Calculated properties

crystal	symmetry	system	method	remark	result
hexagonal gallium nitride	-	Sn(Ga)-V(N) complex, ground-state structure at each charge state q	r2SCAN	not checked against measurements	P_min (q = 0), lowest principal value of the elastic dipole tensor P_ij (P > 0 for expansion) -1.6 eV; intermediate eigenvalue of the elastic dipole tensor in charge state 0 (positive for lattice expansion) 2.5 eV; largest principal value of the elastic dipole tensor in charge state 0 (positive for lattice expansion) 15.5 eV
α-germanium	-	interstitial vanadium, ground-state structure at each charge state q	r2SCAN	-	lowest principal value of the force dipole tensor at defect charge q = +1, Fermi level at the top of the valence band (positive when it dilates the crystal) 4.7 eV; intermediate principal value of the force dipole tensor (elastic dipole, positive for dilation of the crystal) in the +1 charge state, E_F at the valence band top 6.0 eV; P_max(q = +1, E_F = E_VBM), largest eigenvalue of the elastic dipole tensor (positive = expansion) 6.0 eV
BN	F-43m	O on N's site next to S on N's site, in its lowest form at each charge	HSE06	not checked against measurements	P_min (q = 0), lowest principal value of the elastic dipole tensor P_ij (P > 0 for expansion) 11.7 eV; intermediate eigenvalue of the elastic dipole tensor in charge state 0 (positive for lattice expansion) 26.8 eV; largest principal value of the elastic dipole tensor in charge state 0 (positive for lattice expansion) 58.8 eV
wurtzite BeO	P63mc	C on O's site next to a vacancy of O, in the lowest form on its migration path	HSE06	a rival form or path lies close; not checked against measurements	lowest principal value of the force dipole tensor at defect charge q = -2, Fermi level at the top of the valence band (positive when it dilates the crystal) 1.8 eV; intermediate principal value of the force dipole tensor (elastic dipole, positive for dilation of the crystal) in the -2 charge state, E_F at the valence band top 14.1 eV; P_max(q = -2, E_F = E_VBM), largest eigenvalue of the elastic dipole tensor (positive = expansion) 16.8 eV
β-Ga2O3	C2/m	Ti on Ga's site next to a vacancy of Ga, in its lowest form at each charge	r2SCAN	not checked against measurements	lowest principal value of the force dipole tensor at defect charge q = -2, Fermi level at the top of the valence band (positive when it dilates the crystal) -7.5 eV; intermediate principal value of the force dipole tensor (elastic dipole, positive for dilation of the crystal) in the -2 charge state, E_F at the valence band top 5.2 eV; P_max(q = -2, E_F = E_VBM), largest eigenvalue of the elastic dipole tensor (positive = expansion) 9.6 eV
rhombohedral lanthanum aluminate	-	Ca(La)-Ca(La) complex, ground-state structure at each charge state q	HSE06	rough, as the host's stress is far from linear; not checked against measurements	P_min (q = 0), lowest principal value of the elastic dipole tensor P_ij (P > 0 for expansion) -6.6 eV; intermediate eigenvalue of the elastic dipole tensor in charge state 0 (positive for lattice expansion) 2.2 eV; largest principal value of the elastic dipole tensor in charge state 0 (positive for lattice expansion) 4.4 eV
bixbyite indium oxide	Ia-3	Zn(In)-F(i) complex, ground-state structure at each charge state q	DD-r²SCAN	the pair may not be bound; not checked against measurements	lowest principal value of the force dipole tensor at defect charge q = -2, Fermi level at the top of the valence band (positive when it dilates the crystal) 1.6 eV; intermediate principal value of the force dipole tensor (elastic dipole, positive for dilation of the crystal) in the -2 charge state, E_F at the valence band top 5.1 eV; P_max(q = -2, E_F = E_VBM), largest eigenvalue of the elastic dipole tensor (positive = expansion) 6.6 eV
4H-silicon carbide	P63mc	Al(Si)-C(i) complex, ground-state structure at each charge state q	HSE06	not checked against measurements	P_min (q = 0), lowest principal value of the elastic dipole tensor P_ij (P > 0 for expansion) 12.1 eV; intermediate eigenvalue of the elastic dipole tensor in charge state 0 (positive for lattice expansion) 14.8 eV; largest principal value of the elastic dipole tensor in charge state 0 (positive for lattice expansion) 33.8 eV
zinc-blende ZnSe	F-43m	P on Se's site, in its lowest form at each charge	DD-r²SCAN	not checked against measurements	lowest principal value of the force dipole tensor at defect charge q = +1, Fermi level at the top of the valence band (positive when it dilates the crystal) 1.6 eV; intermediate principal value of the force dipole tensor (elastic dipole, positive for dilation of the crystal) in the +1 charge state, E_F at the valence band top 7.3 eV; P_max(q = +1, E_F = E_VBM), largest eigenvalue of the elastic dipole tensor (positive = expansion) 10.4 eV
A-lanthanum oxide	-	Ge(La)-Hf(La) complex, ground-state structure at each charge state q	HSE06	not checked against measurements	lowest principal value of the force dipole tensor at defect charge q = +2, Fermi level at the top of the valence band (positive when it dilates the crystal) -17.6 eV; intermediate principal value of the force dipole tensor (elastic dipole, positive for dilation of the crystal) in the +2 charge state, E_F at the valence band top -14.0 eV; P_max(q = +2, E_F = E_VBM), largest eigenvalue of the elastic dipole tensor (positive = expansion) 4.9 eV
cubic Y2O3	Ia-3	Hf on Y's site next to Si on Y's site, in its lowest form at each charge	DD-r²SCAN	the supercell may bias an open shell's anisotropy; not checked against measurements	lowest principal value of the force dipole tensor at defect charge q = -1, Fermi level at the top of the valence band (positive when it dilates the crystal) -10.4 eV; intermediate principal value of the force dipole tensor (elastic dipole, positive for dilation of the crystal) in the -1 charge state, E_F at the valence band top 2.4 eV; P_max(q = -1, E_F = E_VBM), largest eigenvalue of the elastic dipole tensor (positive = expansion) 4.1 eV
α-quartz silica	-	Al(Si)-Li(i) complex, ground-state structure at each charge state q	DD-r²SCAN	not checked against measurements	P_min (q = 0), lowest principal value of the elastic dipole tensor P_ij (P > 0 for expansion) 1.7 eV; intermediate eigenvalue of the elastic dipole tensor in charge state 0 (positive for lattice expansion) 2.4 eV; largest principal value of the elastic dipole tensor in charge state 0 (positive for lattice expansion) 5.9 eV
alpha-quartz GeO2	P3121	Al on Ge's site next to a vacancy of O, in its lowest form at each charge	r2SCAN	the supercell may bias an open shell's anisotropy; not checked against measurements	P_min (q = 0), lowest principal value of the elastic dipole tensor P_ij (P > 0 for expansion) -2.9 eV; intermediate eigenvalue of the elastic dipole tensor in charge state 0 (positive for lattice expansion) -0.4 eV; largest principal value of the elastic dipole tensor in charge state 0 (positive for lattice expansion) 4.4 eV
ferroelectric orthorhombic hafnium oxide	-	C(O)-N(O) complex, ground-state structure at each charge state q	r2SCAN	the supercell may bias an open shell's anisotropy; not checked against measurements	P_min (q = 0), lowest principal value of the elastic dipole tensor P_ij (P > 0 for expansion) -12.0 eV; intermediate eigenvalue of the elastic dipole tensor in charge state 0 (positive for lattice expansion) 7.4 eV; largest principal value of the elastic dipole tensor in charge state 0 (positive for lattice expansion) 18.2 eV
diamond cubic silicon	-	Sn(Si)-Te(Si) complex, ground-state structure at each charge state q	HSE06	-	lowest principal value of the force dipole tensor at defect charge q = +1, Fermi level at the top of the valence band (positive when it dilates the crystal) 11.2 eV; intermediate principal value of the force dipole tensor (elastic dipole, positive for dilation of the crystal) in the +1 charge state, E_F at the valence band top 15.7 eV; P_max(q = +1, E_F = E_VBM), largest eigenvalue of the elastic dipole tensor (positive = expansion) 15.7 eV
zinc-blende gallium arsenide	-	O(As)-Si(Ga) complex, ground-state structure at each charge state q	HSE06	-	P_min (q = 0), lowest principal value of the elastic dipole tensor P_ij (P > 0 for expansion) -16.3 eV; intermediate eigenvalue of the elastic dipole tensor in charge state 0 (positive for lattice expansion) -13.6 eV; largest principal value of the elastic dipole tensor in charge state 0 (positive for lattice expansion) -0.1 eV